Simulation summary

Calculations on C15 Rh2Ca (at 5 GPa) with WC yield a computed E_gap of 0.00 eV. Experiment gives Rh2Ca (C15, Fd-3m) at ambient pressure a band gap of 0 eV (a metal, no gap).